First-principles data

Calculations on Pd2Ca7Sr (space group P4mm, No. 99) with DFT-r2SCAN yield a spectral bandwidth of optical hyperbolicity of 0.00 eV, a C* of 13, a CIELAB lightness of 88, a red–green coordinate a* of -3, a b* (yellowness/blueness) of 13 and a minimum plasma frequency over polarization directions of 2.74 eV.